First-principles data

Q: What does RPBE at r²SCAN's lattice give for tantalum replacing hafnium next to the hydrogen interstitial (Ta_Hf–Hᵢ) in orthorhombic hafnia (Pca2₁, no. 29) (charge state 0, C1 symmetry)?
A: The bond length r(H–Ta) in the defect centre is 1.782 Å.